Simulation summary

With revPBE, we obtain for VMn2Sn (Fm-3m) (remark: doubtful) a magnetic moment of 0.2 μB per atom. With PBE, we obtain for Ta5Cr3Al2C6 (P3m1) ((0001) plane strained biaxially by +1.5%) (remark: doubtful) a magnetic moment of 0.3 μB per atom.